AgInTe2 [I-42d], (110) surface, 9.1 Å film by WC (remark: doubtful: it includes the strain energy of another functional's geometry) -> surface energy 0.29 J/m²
layered hexagonal AlN (10-10) surface, slab thickness = 8.6 Å by DFT-PBEsol -> surface energy 1.99 J/m²
C54 TiSi2 [No. 70] by DFT-r2SCAN -> density of states within about 0.4 eV of the Fermi level 0.339 states/eV per atom
YBiAl2O6 [R32], Ti substituting for Y, 1 in 4 by DFT-PBE -> lattice constant a 5.341 Å, lattice constant c 12.96 Å, mean distance from the doped site to its 3 nearest neighbours 2.046 Å, change in volume per atom -0.578 %